At the DFT-r2SCAN level, Cu3PS4 (space group P-43m) (on the lattice of Cu3PSe4) shows a wavenumber of the lowest-lying optical phonon at the Brillouin zone centre (negative if imaginary) of 48.23 cm^-1. At the HSE06+D3(BJ) level, LaIBr$_{2}$ (space group Cmc2$_{1}$, #36) (-1% [100] uniaxial strain) shows a wavenumber of the lowest-lying optical phonon at the Brillouin zone centre (negative if imaginary) of 50.95 cm^-1.